PbSnCl4 (space group R-3m) by r2SCAN+rVV10 => direction-averaged hole mass mh (harmonic mean) 2.208 mₑ